Relaxed structures from a DFT study of the reaction O-AlEt2* + N2H4 → O-AlEt(NHNH2)* + C2H6 (co-reactant's ligand exchange; following O-H* + AlEt3 → O-AlEt2* + C2H6; the grafted Al is bonded to one O and one OH of the surface) on α-cristobalite SiO2(101) with 4.9 single silanols per nm²

They can include metastable forms, forms that only their symmetry keeps from distorting, and reference structures, such as a clean host or a free molecule. Many lattices were held, and may come from another functional. Learned potentials proposed many of the starting structures, and made any amorphous part.

A slab (1 Al, 2 C, 23 H, 2 N, 64 O and 32 Si atoms), relaxed in r2SCAN+rVV10 with the first 40 atoms held:
124
Lattice="12.8567 0 0 -2.0524 12.6918 0 0 0 25" pbc="T T F"
H 7.08 2.814 6
H 3.353 5.987 6
H -0.375 9.16 6
H 8.755 12.333 6
H 1.73 0.184 6.474
H 10.859 3.357 6.474
H 7.132 6.53 6.474
H 3.405 9.703 6.474
O 5.86 1.102 7.332
O 2.133 4.275 7.332
O 11.262 7.448 7.332
O 7.535 10.621 7.332
Si 6.589 2.542 7.355
Si 2.862 5.715 7.355
Si -0.866 8.888 7.355
Si 8.264 12.061 7.355
Si 2.254 0.295 7.843
O 9.267 0.518 7.774
Si 11.383 3.467 7.843
O 5.539 3.691 7.774
Si 7.656 6.64 7.843
O 1.812 6.864 7.774
Si 3.929 9.813 7.843
O 10.941 10.037 7.774
O 0 2.816 7.898
O 9.129 5.989 7.898
O 5.402 9.162 7.898
O 1.675 12.335 7.898
Si 5.232 0.017 8.345
O 2.383 1.84 8.29
Si 1.505 3.19 8.345
O 11.512 5.013 8.29
Si 10.634 6.363 8.345
O 7.785 8.186 8.29
Si 6.907 9.536 8.345
O 4.058 11.358 8.29
O 7.806 2.577 8.414
O 4.078 5.75 8.414
O 0.351 8.923 8.414
O 9.481 12.096 8.414
Si 5.382 4.896 8.849
Si 1.65 8.065 8.849
Si 9.104 1.716 8.856
O 10.407 2.674 8.867
O 6.683 5.853 8.864
O 2.954 9.018 8.866
Si 10.781 11.237 8.855
O -0.777 12.196 8.865
O 5.223 0.666 9.813
O 1.543 3.816 9.835
O 10.66 7 9.826
O 6.905 10.219 9.811
O 1.445 7.46 10.334
O 8.908 1.134 10.354
O 5.218 4.348 10.36
O 10.591 10.652 10.351
Si 4.525 0.416 11.242
O 0.096 2.146 11.248
O 9.237 5.305 11.241
O 5.43 8.587 11.193
O 1.646 11.718 11.23
Si 0.881 3.564 11.281
Si 9.997 6.739 11.266
Si 6.233 10.01 11.262
O 3.574 1.681 11.574
O -0.142 4.776 11.605
O 8.958 7.926 11.604
O 5.265 11.216 11.688
Si 9.398 1.307 11.888
Si 5.676 4.588 11.893
Si 1.924 7.704 11.861
Si 11.071 10.836 11.89
O 10.883 0.728 12.114
O 3.401 7.092 12.105
O -0.327 10.207 12.145
O 7.139 3.969 12.196
O 2.063 9.272 12.188
O 5.696 0.403 12.344
O 9.477 2.874 12.289
O 5.795 6.164 12.259
Si 4.933 7.53 12.315
O -1.662 12.402 12.274
Si 12.429 1.095 12.373
O 2.011 3.581 12.443
Si 8.707 4.287 12.391
O 11.156 6.766 12.394
O 7.415 9.939 12.37
Si 1.216 10.646 12.39
Si -0.372 5.908 12.742
Si 8.724 9.069 12.731
Si 3.375 2.762 12.77
O 4.623 3.804 12.831
O 0.889 6.917 12.829
O 10.003 10.054 12.827
O 8.395 0.496 12.868
Si 4.947 12.319 12.91
O -0.219 1.774 13.845
O 5.124 8.288 13.768
H 4.676 10.147 13.804
O 1.546 11.25 13.824
O 8.968 4.965 13.854
O 4.467 11.08 14.036
H 9.893 4.97 14.146
H 6.027 8.261 14.125
H 0.668 1.677 14.218
O 3.17 2.043 14.201
O -0.723 5.184 14.163
O 8.347 8.36 14.154
H 6.638 1.735 14.271
H -0.336 4.313 14.314
H 8.719 7.485 14.319
H 3.913 1.469 14.526
N 6.631 0.77 14.603
Al 2.839 11.363 14.977
N 5.358 0.473 15.236
H 7.405 0.672 15.26
H 2.758 8.256 15.285
H 1.135 8.857 15.59
C 2.128 8.747 16.035
H 5.359 0.882 16.165
C 2.708 10.108 16.46
H 2.033 8.05 16.876
H 3.695 9.965 16.92
H 2.086 10.534 17.26

A slab (1 Al, 2 C, 23 H, 2 N, 64 O and 32 Si atoms), relaxed in r2SCAN+rVV10 with the first 40 atoms held:
124
Lattice="12.8567 0 0 -2.0524 12.6918 0 0 0 25" pbc="T T F"
H 7.08 2.814 6
H 3.353 5.987 6
H -0.375 9.16 6
H 8.755 12.333 6
H 1.73 0.184 6.474
H 10.859 3.357 6.474
H 7.132 6.53 6.474
H 3.405 9.703 6.474
O 5.86 1.102 7.332
O 2.133 4.275 7.332
O 11.262 7.448 7.332
O 7.535 10.621 7.332
Si 6.589 2.542 7.355
Si 2.862 5.715 7.355
Si -0.866 8.888 7.355
Si 8.264 12.061 7.355
Si 2.254 0.295 7.843
O 9.267 0.518 7.774
Si 11.383 3.467 7.843
O 5.539 3.691 7.774
Si 7.656 6.64 7.843
O 1.812 6.864 7.774
Si 3.929 9.813 7.843
O 10.941 10.037 7.774
O 0 2.816 7.898
O 9.129 5.989 7.898
O 5.402 9.162 7.898
O 1.675 12.335 7.898
Si 5.232 0.017 8.345
O 2.383 1.84 8.29
Si 1.505 3.19 8.345
O 11.512 5.013 8.29
Si 10.634 6.363 8.345
O 7.785 8.186 8.29
Si 6.907 9.536 8.345
O 4.058 11.358 8.29
O 7.806 2.577 8.414
O 4.078 5.75 8.414
O 0.351 8.923 8.414
O 9.481 12.096 8.414
Si 5.382 4.897 8.849
Si 1.649 8.065 8.849
Si 9.104 1.716 8.856
O 10.407 2.674 8.867
O 6.683 5.853 8.864
O 2.954 9.018 8.866
Si 10.781 11.237 8.856
O -0.776 12.196 8.865
O 5.22 0.661 9.815
O 1.545 3.817 9.834
O 10.659 7.002 9.825
O 6.904 10.219 9.811
O 1.441 7.458 10.331
O 8.908 1.134 10.354
O 5.219 4.35 10.361
O 10.595 10.652 10.352
Si 4.529 0.419 11.247
O 0.103 2.145 11.246
O 9.238 5.306 11.241
O 5.431 8.59 11.197
Si 0.885 3.565 11.281
Si 9.998 6.741 11.266
Si 6.234 10.012 11.263
O 1.65 11.721 11.254
O 3.579 1.686 11.574
O -0.141 4.775 11.603
O 8.959 7.928 11.606
O 5.266 11.217 11.691
Si 9.403 1.308 11.885
Si 5.679 4.591 11.894
Si 1.925 7.699 11.856
Si 11.076 10.836 11.892
O 10.889 0.729 12.106
O 3.403 7.086 12.092
O 7.141 3.97 12.196
O 2.066 9.266 12.187
O -0.323 10.206 12.151
O 5.704 0.41 12.345
O 9.481 2.875 12.286
O 5.799 6.167 12.261
Si 4.931 7.53 12.315
O -1.656 12.403 12.274
Si 12.434 1.095 12.371
O 2.015 3.584 12.442
Si 8.71 4.287 12.391
O 11.159 6.768 12.391
O 7.417 9.941 12.371
Si 1.22 10.639 12.403
Si -0.372 5.907 12.74
Si 8.725 9.071 12.733
Si 3.378 2.766 12.772
O 4.625 3.809 12.833
O 0.893 6.913 12.828
O 10.004 10.056 12.827
O 8.405 0.495 12.867
Si 4.954 12.325 12.912
O -0.218 1.774 13.843
O 5.11 8.287 13.771
H 4.677 10.153 13.805
O 1.55 11.219 13.849
O 8.972 4.963 13.854
O 4.474 11.087 14.04
H 9.897 4.968 14.145
H 6.009 8.257 14.134
H 0.667 1.675 14.219
O 3.175 2.045 14.201
O -0.725 5.185 14.161
O 8.35 8.364 14.156
H 6.665 1.743 14.272
H -0.334 4.316 14.316
H 8.725 7.492 14.326
H 3.927 1.48 14.525
N 6.642 0.777 14.6
Al 2.851 11.373 14.984
N 5.358 0.493 15.219
H 7.408 0.664 15.265
H 5.36 0.896 16.151
H 2.631 9.188 16.247
C 2.834 10.223 16.554
H 4.993 9.926 16.773
H 1.986 10.491 17.2
C 4.139 10.276 17.363
H 4.376 11.297 17.687
H 4.102 9.66 18.268

A slab (1 Al, 2 C, 23 H, 2 N, 64 O and 32 Si atoms), relaxed in r2SCAN+rVV10 with the first 40 atoms held:
124
Lattice="12.8567 0 0 -2.0524 12.6918 0 0 0 25" pbc="T T F"
H 7.08 2.814 6
H 3.353 5.987 6
H -0.375 9.16 6
H 8.755 12.333 6
H 1.73 0.184 6.474
H 10.859 3.357 6.474
H 7.132 6.53 6.474
H 3.405 9.703 6.474
O 5.86 1.102 7.332
O 2.133 4.275 7.332
O 11.262 7.448 7.332
O 7.535 10.621 7.332
Si 6.589 2.542 7.355
Si 2.862 5.715 7.355
Si -0.866 8.888 7.355
Si 8.264 12.061 7.355
Si 2.254 0.295 7.843
O 9.267 0.518 7.774
Si 11.383 3.467 7.843
O 5.539 3.691 7.774
Si 7.656 6.64 7.843
O 1.812 6.864 7.774
Si 3.929 9.813 7.843
O 10.941 10.037 7.774
O 0 2.816 7.898
O 9.129 5.989 7.898
O 5.402 9.162 7.898
O 1.675 12.335 7.898
Si 5.232 0.017 8.345
O 2.383 1.84 8.29
Si 1.505 3.19 8.345
O 11.512 5.013 8.29
Si 10.634 6.363 8.345
O 7.785 8.186 8.29
Si 6.907 9.536 8.345
O 4.058 11.358 8.29
O 7.806 2.577 8.414
O 4.078 5.75 8.414
O 0.351 8.923 8.414
O 9.481 12.096 8.414
Si 5.382 4.896 8.849
Si 1.65 8.065 8.849
Si 9.104 1.716 8.856
O 10.407 2.674 8.866
O 6.683 5.852 8.864
O 2.953 9.018 8.865
Si 10.781 11.237 8.854
O -0.777 12.196 8.864
O 5.226 0.664 9.814
O 1.538 3.813 9.837
O 10.66 7.002 9.824
O 6.904 10.224 9.809
O 1.448 7.46 10.333
O 10.593 10.645 10.347
O 8.911 1.132 10.354
O 5.219 4.345 10.359
Si 4.525 0.421 11.242
O 9.237 5.308 11.24
O 5.432 8.593 11.19
O 1.64 11.727 11.232
O 0.086 2.154 11.259
Si 0.879 3.568 11.287
Si 9.995 6.742 11.264
Si 6.233 10.016 11.259
O 3.58 1.691 11.567
O -0.135 4.786 11.613
O 8.956 7.93 11.599
O 5.265 11.221 11.688
Si 9.399 1.306 11.888
Si 5.68 4.59 11.89
Si 1.93 7.711 11.858
Si 11.075 10.834 11.885
O 10.882 0.723 12.117
O 3.406 7.097 12.104
O -0.324 10.205 12.143
O 7.141 3.968 12.193
O 5.801 6.168 12.248
O 2.071 9.28 12.178
O 5.692 0.405 12.349
O 9.481 2.875 12.283
Si 4.939 7.533 12.311
O -1.658 12.402 12.257
Si 12.428 1.091 12.376
O 2.013 3.581 12.445
Si 8.709 4.286 12.389
O 11.156 6.773 12.391
O 7.417 9.945 12.366
Si 1.218 10.65 12.389
Si -0.37 5.923 12.744
Si 8.724 9.073 12.727
Si 3.379 2.766 12.769
O 4.624 3.812 12.831
O 0.892 6.931 12.829
O 10.005 10.055 12.823
O 8.393 0.501 12.869
Si 4.946 12.322 12.913
O 5.137 8.287 13.764
H 4.681 10.145 13.802
O 1.547 11.246 13.826
O -0.216 1.748 13.855
O 8.972 4.963 13.852
O 4.469 11.077 14.035
H 9.896 4.965 14.146
H 6.041 8.26 14.119
O 8.345 8.364 14.149
H 0.674 1.652 14.221
O 3.181 2.041 14.197
O -0.725 5.216 14.172
H 6.649 1.729 14.275
H 8.728 7.497 14.326
H -0.287 4.38 14.369
H 3.925 1.465 14.519
N 6.635 0.763 14.604
Al 2.842 11.357 14.976
N 5.36 0.47 15.234
H 2.853 8.258 15.249
H 7.408 0.657 15.261
H 1.203 8.798 15.525
C 2.19 8.714 15.991
H 5.358 0.886 16.16
C 2.71 10.088 16.45
H 2.099 8.001 16.818
H 3.685 9.973 16.944
H 2.045 10.485 17.23

A slab (1 Al, 2 C, 23 H, 2 N, 64 O and 32 Si atoms), relaxed in r2SCAN+rVV10 with the first 40 atoms held:
124
Lattice="12.8567 0 0 -2.0524 12.6918 0 0 0 25" pbc="T T F"
H 7.08 2.814 6
H 3.353 5.987 6
H -0.375 9.16 6
H 8.755 12.333 6
H 1.73 0.184 6.474
H 10.859 3.357 6.474
H 7.132 6.53 6.474
H 3.405 9.703 6.474
O 5.86 1.102 7.332
O 2.133 4.275 7.332
O 11.262 7.448 7.332
O 7.535 10.621 7.332
Si 6.589 2.542 7.355
Si 2.862 5.715 7.355
Si -0.866 8.888 7.355
Si 8.264 12.061 7.355
Si 2.254 0.294 7.843
O 9.266 0.518 7.774
Si 11.383 3.467 7.843
O 5.539 3.691 7.774
Si 7.656 6.64 7.843
O 1.812 6.864 7.774
Si 3.929 9.813 7.843
O 10.942 10.037 7.774
O 0 2.816 7.898
O 9.129 5.989 7.898
O 5.402 9.162 7.898
O 1.675 12.335 7.898
Si 5.232 0.017 8.345
O 2.383 1.84 8.29
Si 1.505 3.19 8.345
O 11.512 5.013 8.29
Si 10.634 6.363 8.345
O 7.785 8.186 8.29
Si 6.907 9.536 8.345
O 4.058 11.358 8.29
O 7.806 2.577 8.414
O 4.078 5.75 8.414
O 0.351 8.923 8.414
O 9.48 12.096 8.414
Si 5.383 4.897 8.849
Si 1.65 8.065 8.849
Si 9.104 1.715 8.856
O 10.407 2.674 8.868
O 6.683 5.854 8.865
O 2.954 9.019 8.867
Si 10.781 11.237 8.855
O -0.777 12.197 8.866
O 5.225 0.667 9.813
O 1.54 3.815 9.837
O 10.657 7 9.826
O 6.904 10.224 9.81
O 1.447 7.464 10.335
O 10.595 10.646 10.348
O 8.911 1.128 10.352
O 5.222 4.348 10.361
Si 4.527 0.423 11.242
O 5.436 8.591 11.193
O 1.646 11.726 11.235
O 0.087 2.159 11.261
Si 0.88 3.572 11.287
O 9.234 5.312 11.253
Si 9.995 6.746 11.268
Si 6.234 10.015 11.261
O 3.578 1.689 11.57
O -0.132 4.792 11.612
O 8.96 7.936 11.607
O 5.261 11.216 11.692
Si 9.402 1.304 11.885
Si 5.68 4.59 11.894
Si 1.931 7.713 11.859
Si 11.079 10.838 11.885
O 10.886 0.722 12.116
O 3.407 7.095 12.103
O -0.32 10.207 12.146
O 7.14 3.968 12.204
O 2.075 9.281 12.185
O 5.697 0.409 12.344
O 9.481 2.873 12.277
O 5.8 6.167 12.257
Si 4.939 7.533 12.315
O -1.651 12.407 12.255
Si 12.431 1.093 12.376
O 2.013 3.585 12.446
Si 8.71 4.283 12.397
O 11.158 6.778 12.394
O 7.418 9.95 12.368
Si 1.222 10.651 12.392
Si -0.368 5.927 12.745
Si 8.727 9.083 12.731
Si 3.378 2.767 12.771
O 4.623 3.811 12.833
O 0.894 6.934 12.832
O 10.008 10.064 12.826
O 8.399 0.496 12.866
Si 4.948 12.325 12.912
O 5.127 8.29 13.768
H 4.672 10.154 13.806
O 1.551 11.249 13.829
O -0.217 1.745 13.858
O 8.977 4.942 13.866
O 4.466 11.087 14.042
H 6.029 8.263 14.127
H 0.674 1.655 14.222
O 3.178 2.044 14.2
H 9.904 4.952 14.15
O -0.727 5.219 14.172
O 8.347 8.383 14.157
H 6.654 1.743 14.261
H -0.276 4.393 14.38
H 8.755 7.533 14.356
H 3.929 1.477 14.523
N 6.64 0.779 14.596
Al 2.841 11.379 14.982
N 5.364 0.492 15.228
H 7.412 0.678 15.254
H 2.873 8.276 15.392
H 1.214 8.823 15.586
C 2.185 8.766 16.088
H 5.366 0.904 16.156
C 2.69 10.162 16.496
H 2.068 8.096 16.947
H 3.655 10.073 17.015
H 2.007 10.59 17.244

A slab (1 Al, 2 C, 23 H, 2 N, 64 O and 32 Si atoms), relaxed in r2SCAN+rVV10 with the first 40 atoms held:
124
Lattice="12.8567 0 0 -2.0524 12.6918 0 0 0 25" pbc="T T F"
H 7.08 2.814 6
H 3.353 5.987 6
H -0.375 9.16 6
H 8.755 12.333 6
H 1.73 0.184 6.474
H 10.859 3.357 6.474
H 7.132 6.53 6.474
H 3.405 9.703 6.474
O 5.86 1.102 7.332
O 2.133 4.275 7.332
O 11.262 7.448 7.332
O 7.535 10.621 7.332
Si 6.589 2.542 7.355
Si 2.862 5.715 7.355
Si -0.866 8.888 7.355
Si 8.264 12.061 7.355
Si 2.254 0.294 7.843
O 9.266 0.518 7.774
Si 11.383 3.467 7.843
O 5.539 3.691 7.774
Si 7.656 6.64 7.843
O 1.812 6.864 7.774
Si 3.929 9.813 7.843
O 10.942 10.037 7.774
O 0 2.816 7.898
O 9.129 5.989 7.898
O 5.402 9.162 7.898
O 1.675 12.335 7.898
Si 5.232 0.017 8.345
O 2.383 1.84 8.29
Si 1.505 3.19 8.345
O 11.512 5.013 8.29
Si 10.634 6.363 8.345
O 7.785 8.186 8.29
Si 6.907 9.536 8.345
O 4.058 11.358 8.29
O 7.806 2.577 8.414
O 4.078 5.75 8.414
O 0.351 8.923 8.414
O 9.48 12.096 8.414
Si 9.102 1.72 8.849
Si 5.382 4.895 8.849
Si 10.777 11.24 8.848
O 10.41 2.669 8.867
O 6.681 5.853 8.864
Si 1.65 8.063 8.855
O 2.953 9.02 8.867
O -0.771 12.188 8.87
O 5.211 0.617 9.849
O 1.568 3.805 9.836
O 10.683 7.009 9.821
O 6.95 10.183 9.821
O 8.863 1.153 10.34
O 5.218 4.326 10.348
O 1.454 7.474 10.348
O 10.539 10.677 10.345
O 0.137 2.107 11.23
O 9.269 5.291 11.206
O 5.471 8.515 11.198
Si 4.616 0.402 11.336
Si 0.922 3.526 11.285
Si 10.032 6.718 11.261
Si 6.278 9.919 11.257
O 1.774 11.679 11.401
O -0.123 4.721 11.6
O 8.995 7.904 11.613
O 5.271 11.125 11.61
O 3.614 1.61 11.716
Si 9.414 1.328 11.851
Si 5.715 4.557 11.873
Si 1.944 7.654 11.882
Si 11.051 10.83 11.868
O 10.885 0.678 11.961
O -0.336 10.192 12.027
O 7.182 3.93 12.119
O 3.429 7.057 12.093
O 5.848 6.128 12.241
Si 12.397 1.095 12.347
O 9.556 2.885 12.267
Si 4.964 7.474 12.338
O 2.041 9.21 12.291
O -1.683 12.381 12.338
O 5.828 0.438 12.405
O 2.053 3.546 12.439
Si 8.735 4.272 12.358
O 11.194 6.727 12.388
O 7.437 9.893 12.388
Si 1.187 10.574 12.43
Si -0.352 5.842 12.745
O 8.41 0.546 12.844
Si 3.426 2.771 12.843
O 4.654 3.822 12.825
O 0.918 6.84 12.838
Si 8.755 9.03 12.751
O 10.023 10.036 12.842
Si 5.081 12.249 12.766
O 12.529 1.824 13.787
O 8.972 4.984 13.81
O 5.147 8.188 13.798
O 1.264 11.106 13.938
H 9.883 4.939 14.14
H -0.391 4.191 14.247
O -0.705 5.103 14.155
H 6.045 8.162 14.161
O 8.432 8.305 14.175
H 4.87 10.566 14.21
O 4.84 11.531 14.202
O 3.403 2.212 14.349
H 8.705 7.382 14.257
H -1.046 12.188 14.39
H 0.038 1.243 14.52
H 2.816 1.517 14.715
N -1.189 12.634 15.296
Al 1.477 11.658 15.521
N 2.188 0.132 15.864
H 3.495 9.255 15.895
H -1.703 11.953 15.855
H 4.595 10.527 16.424
H 2.106 0.752 16.658
C 3.703 9.964 16.701
C 2.529 10.912 16.966
H 1.741 10.375 17.522
H 3.949 9.378 17.592
H 2.829 11.717 17.648
